First-principles data

With DFT (PBEsol), we obtain for Cu₂Ni₃Se₈ in No. 12 a calculated band gap of 0.00 eV.